Simulation summary

HISS gives a V_O–2H complex near the o-Hf0.5Zr0.5O2(100)/a-Al2O3 interface (0.0 Å deep in a-Al2O3, measured from interface 1) (remark: one site in one model; not checked against measurements) a binding energy (positive if bound) relative to 2 free H atoms (charge +1 before and after) of 4.26 eV, a binding energy (positive if bound) relative to 2 free H atoms (charge 0 before and after) of 5.59 eV, a binding energy (positive if bound) relative to 2 free H atoms (charge -1 before and after) of 5.63 eV, a binding energy (positive if bound) relative to 2 free H atoms (charge -2 before and after) of 6.19 eV and a binding energy (positive if bound) relative to 2 free H atoms (Fermi level at the CBM of orthorhombic Hf0.5Zr0.5O2) of 6.06 eV.
HISS predicts that the V_O + 2H defect close to the HfO2/Ge(001) interface (0.4 Å into amorphous HfO2 from interface 1, the upper Ge(001) face against HfO2) (remark: one site in one model; the passivant doesn't stay bonded at the defect; not checked against measurements) has a binding energy (positive if bound) relative to 2 free H atoms (Fermi level at the VBM of Ge) of 7.19 eV and a binding energy (positive if bound) relative to 2 free H atoms (Fermi level at mid-gap of Ge) of 6.26 eV.
HISS predicts that a complex of one arsenic vacancy and 2 hydrogen atoms near the interface of Al2O3 on the cation-terminated In0.5Ga0.5As(001) surface (2.0 Å from interface 1 into the In0.5Ga0.5As, whose upper (001) face is cation-terminated and abuts Al2O3) (remark: one site in one model; the passivant doesn't stay bonded at the defect; includes a wider rearrangement of the stack; its depth differs with its charge; not checked against measurements) has a binding energy (positive if bound) relative to 2 free H atoms (charge +3 before and after) of 5.60 eV and a binding energy (positive if bound) relative to 2 free H atoms (charge +2 before and after) of 5.49 eV.
HISS predicts that O vacancy with 2 added H atoms near the amorphous Al2O3/amorphous SiO2 interface (1.2 Å deep in a-Al2O3, measured from interface 1) (remark: one site in one model; includes a wider rearrangement of the stack; an unsure charge correction; a lower structure may be missing; not checked against measurements) has a binding energy (positive if bound) relative to 2 free H atoms (charge +2 before and after) of 4.35 eV and a binding energy (positive if bound) relative to 2 free H atoms (Fermi level at mid-gap of amorphous Al2O3) of 4.35 eV.
r²SCAN+rVV10 gives a (V_O + 2H) defect near the interface of amorphous SiO2 with a MoS2 monolayer (1.8 Å deep in a-SiO2, measured from interface 1) (remark: one site in one model; includes a wider rearrangement of the stack; the passivant doesn't stay bonded at the defect; not checked against measurements) a binding energy (positive if bound) relative to 2 free H atoms (charge +2 before and after) of 3.36 eV.
HISS gives Al vacancy with 2 added H atoms near the amorphous Al2O3/amorphous InGaZnO4 interface (1.8 Å deep in a-Al2O3, measured from interface 1) (remark: one site in one model; includes a wider rearrangement of the stack; not checked against measurements) a binding energy (positive if bound) relative to 2 free H atoms (Fermi level at the CBM of amorphous InGaZnO4) of 7.08 eV.
r²SCAN gives an O vacancy with 2 added H near the a-SiO2/a-InGaZnO4 interface (model 2) (3.2 Å deep in a-InGaZnO4, measured from interface 1) (remark: one site in one model; the defect moves or rebonds away from this site; a lower state of another sort isn't counted; an unsure charge correction; a lower structure may be missing; the passivant doesn't stay bonded at the defect; not checked against measurements) a binding energy (positive if bound) relative to 2 free H atoms (Fermi level at the VBM of amorphous InGaZnO4) of 8.75 eV, a binding energy (positive if bound) relative to 2 free H atoms (Fermi level at mid-gap of amorphous InGaZnO4) of 7.24 eV and a binding energy (positive if bound) relative to 2 free H atoms (Fermi level at the CBM of amorphous InGaZnO4) of 5.73 eV.
r²SCAN gives O vacancy with 2 added H atoms near the amorphous La2O3/amorphous SiO2 interface (6.0 Å deep in a-SiO2, measured from interface 1) (remark: one site in one model; the passivant doesn't stay bonded at the defect; includes a wider rearrangement of the stack; an unsure charge correction; not checked against measurements) a binding energy (positive if bound) relative to 2 free H atoms (Fermi level at the VBM of amorphous La2O3) of 6.36 eV.